4H-SiC (P63mc), Cl on C's site next to interstitial C, on the hexagonal site of C, net spin 0 μB at charge +1 and 1 μB at charge 0, in a metastable form at charge +1 / DD-r2SCAN (remark: it has rearranged away from the named sites) / (+1/0) level relative to the valence band maximum: 2.40 eV / (+1/0) level's depth below the conduction band minimum: 1.11 eV
gaseous IrO2I, name: iododioxoiridium / binary-encounter-Bethe (BEB) theory on G0W0 levels//ωB97X-D3(BJ) (remark: not checked against measurements) / total ionization cross section at an incident electron energy of 70 eV: 13.0 Å² / total ionization cross section at an incident electron energy of 100 eV: 12.7 Å² / total ionization cross section at an incident electron energy of 200 eV: 10.3 Å² / total ionization cross section at an incident electron energy of 500 eV: 6.17 Å² / total ionization cross section at an incident electron energy of 1000 eV: 3.77 Å²
clean NiAl(110) surface, ordered monolayer of the phosphonic acid C7H9O3P (R-PO(OH)2 → RPO3H* + ½ H2, R = benzyl), coverage 3.46 molecules nm⁻², 2 per surface cell / rev-vdW-DF2 (remark: not checked against measurements) / monolayer formation energy per molecule from the uncoated substrate and the vapor (negative values favorable): -2.70 eV / SAM formation energy per area vs the unfunctionalized surface and gas-phase precursor (favorable when negative): -9.4 eV/nm² / work function Φ of the uncoated substrate: 4.91 eV
the reaction CH3N(C)CHCH(O)N(CH3)CH3* → CH3N(C)CHCH(O)N(CH2)CH3* + H* on Co(0001) / harmonic transition-state theory on rev-vdW-DF2 (remark: this method missed its lab check on barriers) / log10 kf(200 °C) in s⁻¹: 4.2 / log10 kf(300 °C) in s⁻¹: 5.8 / log10 kf(400 °C) in s⁻¹: 6.9 / log10 kb (s⁻¹ per site, unit coverages) at 300 °C: 4.7
proton-transfer transition state of the gas-phase ligand exchange Al(CH3)2Cl + (CH3)3CNH2 → Al((CH3)3CNH)(CH3)Cl + CH4, S = 0 pathway / ωB97X-D3(BJ) / r_Al–C (breaking bond): 2.15 Å / bond order (Mayer) of the Al–C bond undergoing cleavage: 0.61 / r_H–N (breaking bond): 1.37 Å / bond order (Mayer) of the H–N bond undergoing cleavage: 0.34 / distance between the Al and N atoms of the bond being made: 1.89 Å / forming-bond Al-N Mayer BO: 0.75
OH-terminated α-cristobalite SiO2(101) with 4.9 OH nm⁻² as single silanols, reaction Zn-O-H* + LaCp3 → Zn-O-La(C5H5)2* + CpH (next cycle's ligand exchange; following O-H* + ZnMe2 → O-ZnMe* + CH4 and then O-ZnMe* + H2O → O-Zn(OH)* + CH4; the grafted Zn is bonded to one O and one OH of the surface), calculated in a cell of 1.63 square nanometers / r2SCAN+rVV10 (remark: other bonds change too) / La–O interatomic distance for the new bond in the product structure: 2.54 Å
the aqueous equilibrium [Te(HO2)(OH)3(H2O)] ⇌ [TeO(HO2)(OH)2]⁻ + H2O + H⁺, ligand, in any protonation state: peroxide / r2SCAN-D4/SMD//B3LYP-D4 with 12 explicit outer waters (remark: the same calculation in ωB97M-V/SMD missed its lab check; the method's mean absolute error on like measurements is 2.6 log units) / dissociation constant (pKa, 25 °C): 4.1
bare tetragonal W2N(001), of the β-Mo2N type, recoil ejection of N from the surface, 8.519 eV N recoil perpendicular to and away from the surface, outermost site, 5 N–W surface bonds, cell area 1.46 nm², 0 K, one run / r2SCAN molecular dynamics / change in potential energy ΔU at t = 5.07 fs: 0.96 eV / change in potential energy ΔU at t = 10.66 fs: 2.92 eV / change in potential energy ΔU at t = 16.23 fs: 4.91 eV / change in potential energy ΔU at t = 25.42 fs: 6.85 eV / change in potential energy ΔU at t = 39.46 fs: 7.71 eV / change in potential energy ΔU at t = 59.11 fs: 7.93 eV
zincblende cadmium telluride (F-43m), gold incorporated on the cadmium sublattice, μ_tot(q = 0) = 1 μB, μ_tot(q = -1) = 0 μB / HSE06 + one-dimensional multiphonon theory (remark: from an extrapolated curve; such values missed their lab check badly, and real capture can be far faster) / σp(T = 300 K) for direct multiphonon capture of a hole at a defect of charge -1: 1.7e-14 cm² / σp(T = 150 K) for direct multiphonon capture of a hole at a defect of charge -1: 2.4e-15 cm² / σp(T = 450 K) for direct multiphonon capture of a hole at a defect of charge -1: 3.6e-14 cm² / direct multiphonon rate coefficient for hole capture at room temperature into the defect with initial charge q = -1: 2.2e-07 cm³/s / activation energy of the hole capture cross section near 300 K for charge state -1: 0.06 eV
hexagonal boron nitride, beryllium incorporated on the boron sublattice neighboring silicon incorporated on the boron sublattice, at the measured lattice, charge -1, spin 1/2, about C1 symmetry, nucleus: Si with 3 N at 1.66 to 1.70 Å, part of the defect and with the most spin / r2SCAN on HSE06 geometries (remark: this charge is never the stable one; the isotropic part lacks core polarization) / isotropic ²⁹Si hyperfine parameter A_iso: -713 MHz / ²⁹Si dipolar hyperfine coupling T (A∥ = a_iso + 2T): -57.4 MHz
amorphous In-Ga-Zn oxide (In:Ga:Zn = 5:1:3), In atom (bonded to 5 O; 3.29 Å from the defect) at an O vacancy with one H 2.5 Å away (charge -1; as H on metal; the missing O was bonded to 2 In, 1 Ga and 1 Zn; the metals nearest to the vacant site are In at 1.8 Å, In at 1.9 Å, In at 2.7 Å, In at 3.3 Å and Ga at 3.6 Å) / r²SCAN (remark: not checked against measurements; a learned potential made the glass; it may ionize in a larger cell; metals trap two of the electrons, and in HSE06 such forms are almost never as stable as charge +1; without the cell's charged background, about 0.2 eV higher per unit of positive charge; with the core hole its sign may differ) / initial-state indium 1s core-electron binding energy minus its mean value in the film without defects: 0.30 eV / defect-induced initial-state shift in the In 1s binding energy of the same atom: -0.11 eV
MgO (Fm-3m), Li on Mg's site next to Li on Mg's site, charge -1, spin 1/2, about C2v symmetry, nucleus: O with 4 Mg at 2.04 to 2.06 Å and 2 Li at 2.10 to 2.11 Å, 3.12 Å from the atom with the most spin / HSE (remark: HSE06, which gave the structure, may spread the hole too far) / ¹⁷O HFC principal value Aii (lowest in magnitude): 3.51 MHz / principal component of A(¹⁷O) with the second-largest magnitude: 3.52 MHz / ¹⁷O A-tensor eigenvalue of largest magnitude: -29.5 MHz / core-polarisation term of the isotropic ¹⁷O HFCC: 9.19 MHz
boron arsenide (BAs) (F-43m), O_As at the As core of the 30° Shockley partial dislocation, Burgers vector 1/6⟨112⟩, line along ⟨110⟩, glide plane (111), core structure: glide set, with its core atoms paired along the line, one defect per 13.5 Å of line / HSE06 on r2SCAN geometries (remark: the same calculation in r2SCAN missed its lab check in Si; an electronic state is unsure) / dislocation binding energy of the defect with charge 0, positive if attractive: 2.02 eV
InGaZnO4 (R3m) with Re on 11.1% of the In sites (1.4×10²¹ cm⁻³), crystal with Ga and Zn in separate layers, periodic array of neutral dopants, at the undoped r2SCAN lattice, no spin-orbit coupling / LAK on r2SCAN geometries (remark: not checked against measurements) / Re d-band center (majority spin, in the conduction band) relative to the valence band maximum: 5.43 eV / E_min(Re d, majority spin, CB) − E_VBM: 5.10 eV / upper edge of the majority-spin Re d band in the conduction band, above the VBM: 5.84 eV / filling of the majority-spin rhenium d level in the conduction band: 0.0 % / share on Re of the majority-spin Re d level in the conduction band: 35 %
layered hexagonal GaN co-doped with 12.5 cat% Sr and 12.5 cat% Hf, held flat, relaxed lattice parameters and positions (zero stress), one Ga36Sr6Hf6N48 SQS, no configurational averaging / LDA (remark: the same calculation in HSE06 missed its lab check) / computed VBM–CBM gap (counting any defect levels): 0.93 eV
monoclinic hafnium dioxide, zirconium incorporated on the hafnium sublattice neighboring the copper interstitial, charge 0, spin 1/2, about C1 symmetry, nucleus: Hf with 7 O at 2.04 to 2.28 Å, 3.45 Å from the atom with the most spin / HSE (remark: hardly checked against measurements for such a metal; this charge is never the stable one; the isotropic part lacks core polarization) / ¹⁷⁷Hf isotropic hyperfine parameter a_iso: 38.4 MHz / ¹⁷⁷Hf anisotropic hyperfine parameter b (A∥ = a + 2b): 1.11 MHz
amorphous Ga-Zn oxide (Ga:Zn = 5:1), Ga atom (with a share of the trapped electrons; neighbours O at 1.89, 1.98 and 2.00 Å; nearest metal Zn at 2.54 Å; 2.34 Å from the defect) at interstitial H (charge -1; as a hydroxyl; nearest metals Zn at 2.3 Å, Ga at 2.3 Å, Ga at 2.4 Å, Ga at 2.7 Å and Ga at 3.0 Å) / r2SCAN ΔSCF (remark: not checked against measurements; a learned potential made the glass; metals trap two of the electrons; includes a lasting rearrangement of the glass; without the cell's charged background, about 0.2 eV higher per unit of positive charge) / XPS chemical shift ΔEb of the Ga 2p level relative to its mean in the defect-free film: -0.61 eV
gas-phase dissociative ionization e⁻ + TiCp(NH2)2 → TiCp(NH2) + NH2⁺ + 2 e⁻ / CCSD(T)//ωB97X-D3(BJ) (remark: not checked against measurements) / thermochemical threshold at 0 K: 15.15 eV
the aqueous conversion of [Mn(C2H7O7P2)(H2O)4]⁺ (octahedral, sextet, ligand bound by 2 phosphoryl O, protonated at alcohol O and phosphoryl O ×3) to [Mn(C2H7O7P2)(H2O)3]⁺ (octahedral, sextet, ligand bound by 1 alcohol OH and 2 phosphoryl O, protonated at coordinated alcohol O and phosphoryl O ×3), balanced by liquid water; ligand, in any protonation state: 1-hydroxyethane-1,1-diphosphonate / r2SCAN-D4/SMD//B3LYP-D4 with no outer waters (remark: not checked against measurements) / change in standard Gibbs free energy at 25 °C: 9.7 kJ mol⁻¹
amorphous In-Ga-Zn-O (In:Ga:Zn = 1:3:2), O atom (bonded to 3 Ga and 1 Zn; 3.87 Å from the defect) at interstitial H (charge +1; as a hydroxyl; nearest metals Zn at 2.2 Å, Zn at 2.4 Å, In at 2.6 Å, Zn at 2.6 Å and Ga at 2.9 Å) / r²SCAN (remark: not checked against measurements; a learned potential made the glass; without the cell's charged background, about 0.2 eV higher per unit of positive charge; with the core hole its sign may differ) / initial-state oxygen 1s core-electron binding energy minus its mean value in the film without defects: -0.02 eV / defect-induced initial-state shift in the O 1s binding energy of the same atom: 0.04 eV
hafnon (hafnium orthosilicate), silicon antisite on the hafnium site neighboring the hydrogen interstitial, charge 0, spin 1/2, about C1 symmetry, nucleus: O with 1 Si at 1.61 Å and 1 Hf at 2.15 Å, 2.54 Å from the atom with the most spin / r2SCAN on HSE06 geometries (remark: this charge is never the stable one) / spin density integrated over the atom's Voronoi cell: 0.058 electrons
Ni substituting for Si at the coincidence NiSi2–α-quartz interface (Si-terminated NiSi2(111), O-terminated SiO2(0001)), 0.88 nm² per antisite atom, 7:4 surface unit cells, rotation angle 19.1°, misfit strains of 2.4% and 2.4% taken up by SiO2 / r²SCAN (remark: not checked against measurements; an idealized interface, with no sites tried inside the SiO2; the partner has distorted; a lower, rearranged form isn't counted; the conductor would break within itself first; the bare oxygen-rich face may have a lower form) / E_seg,FS (antisite, bulk NiSi2 substitutional site to NiSi2 fracture surface, negative if bound): 0.11 eV
θ-aluminium oxide, oxygen monovacancy neighboring the hydrogen interstitial, charge 0, spin 1/2, on the O site with 3 Al at a mean 1.79 Å, about Cs symmetry, nucleus: Al with 6 O at 1.85 to 2.00 Å, 3.25 Å from the atom with the most spin, mean of 2 alike / HSE (remark: this charge is never the stable one; the isotropic part lacks core polarization) / ²⁷Al Fermi contact coupling A_iso: 17.3 MHz / b(²⁷Al) = (A∥ − A_iso)/2: 1.16 MHz
missing O atom near the interface of noncrystalline SiO2 with the β-Ga2O3(-201) surface, 2.9 Å from interface 1 on the β-Ga2O3 side, 4-fold Ga-coordinated site / HISS (remark: one site in one model; not converged with the cell's size; the same calculation in HSE06 missed its lab check) / effective U for charge state +1: -1.00 eV / effective U for charge state -1: -1.18 eV